Computed values

Calculations on the Ga$_{Si}$–Cl$_{C}$ pair in 4H-silicon carbide (4H polytype, charge -1, spin 1/2, on the hexagonal site of C and the hexagonal site of Si, about C1 symmetry, nucleus: Si with 4 C at 1.89 Å and 1 Si at 2.63 Å, 2.63 Å from the atom with the most spin) with r²SCAN on HSE06 geometries yield a Voronoi atomic spin population ρ of 0.058 electrons.

Calculations on Nb on Hf's site next to interstitial H in monoclinic HfO2 (space group P21/c) (charge -1, spin 1/2, about C1 symmetry, nucleus: Hf with 7 O at 2.07 to 2.26 Å, 3.5 Å from the atom with the most spin) with DFT-HSE06 yield a Voronoi atomic spin population ρ of 0.003 electrons and a d contribution to the site's PAW-sphere spin magnetisation of 0.003 electrons.